Task: estimate the DFT-r2SCAN result for C bound to the Co vacancy in CoSi (P2₁3) (C next to 2 Co and 4 Si).
Answer: shortest C-Co distance 1.89 Å, shortest C-Si distance 1.92 Å and distance of C from the nearest ideal Co site (a vacated one) 1.08 Å

Q: What does DFT-r2SCAN give for C substituting for Si at the Σ3 (112)[1-10] symmetric tilt grain boundary in fluorite CoSi2 (2.89 solute atoms per nm²) (remark: the solute changed the boundary's structure)?
A: The shortest C-Co distance is 1.81 Å, the shortest C-Si distance is 2.19 Å, the Bader charge of the C solute is -1.01 e and the expansion normal to the boundary, relative to the clean one is -0.11 Å.